Computed values

MgTiPtPd in F-43m, neutral Pt vacancy, 32-atom cell | rev-vdW-DF2 | density of states within about 0.4 eV of the Fermi level: 0.784 states/eV per atom
TiNi$_2$Si$_6$ in P-3m1, no. 164, (10-10) face, film 12.8 angstroms in thickness | PBEsol | work function: 4.85 eV
orthorhombic zinc germanium dinitride | SevenNet-l3i5+D3(BJ) (machine-learned potential) | formation energy: -0.33 eV per atom
Zn3Si2GeP6 in C2 | HSE06 | bulk modulus: 90 GPa
AlB2-type NbB2 in P6/mmm, La substituting for Nb, 1 in 8 | r²SCAN+SOC (remark: doubtful) | substitution energy: 3.43 eV
Sr$_2$NiPoO$_6$ in C2/m, no. 12, substitutional Se on the O site (Se$_\text{O}$) (5-fold site), 1 of 18 replaced | HSE06 | substitution energy: 3.03 eV
HfSnS$_3$Se in P-1, no. 2, substitutional Cl on the S site (Cl$_\text{S}$) (site 1 of 3), 1 of 12 replaced | HSE06+D3(BJ) | calculated widest gap near the Fermi level: 0.921 eV | calculated gap between filled and empty levels: 0.000 eV
Ti$_2$Ni$_2$Sn in P4$_2$/mnm, no. 136, (100) face, film 6.7 angstroms in thickness | HSE06 | work function: 3.81 eV
CsRbMgMnF6 in Pmmm | r²SCAN | transverse speed of sound in a polycrystal: 2.942 km/s | elastic Debye temperature: 397.3 K
LaRu2GeSi in I4mm | r²SCAN | volume: 18.3 Å³ per atom
Ti$_6$IrPd in Pm-3, no. 200, neutral Pd-on-Ti antisite defect (Pd$_\text{Ti}$), 32-atom host supercell | HSE06 | density of states within about 0.4 eV of the Fermi level: 0.863 states/eV per atom
SnCoGe in F-43m, no. 216, (110) face, film 18.7 angstroms in thickness | HSEsol | work function: 4.69 eV